Calculated properties

the study of adsorption in HSE06+D4 (starting from r2SCAN's structures) run on BaYCuS3(130) surface (space group No. 63) finished: ΔE_ads of O (HSE06-D4) = 1.57 eV, HSE06-D4 adsorption energy of CO = -0.52 eV, HSE06-D4 adsorption energy of O relative to that of CO = 2.09 eV
r2SCAN run on FeRh5Ga4 (space group No. 123) finished: mean atomic volume = 13.5 Å3/atom
r2SCAN run on Ba9In4(100) surface (space group No. 87) (remark: on the Ba side of (100), N next to Ba, H to Ba and In) finished: DFT-r2SCAN energy of side-by-side NH3 dissociation products = -1.86 eV
r2SCAN run on Li2(BF4)F(11-1) surface (space group No. 15) finished: surface energy γ = 0.19 J/m2